Computed values

Calculations on Sr2Zn4InGaGe2 in Amm2 (on the lattice of Sr2Zn4AlGaGe2) with vdW-DF-C09 yield a calculated electronic band gap of 0.0 eV.
With DFT-PBEsol, we obtain for Al5NAs4 in Imm2 (using the Ga5NAs4 cell parameters) a lowest Γ-point phonon frequency excluding acoustic modes (imaginary reported as negative) of 74.11 cm-1.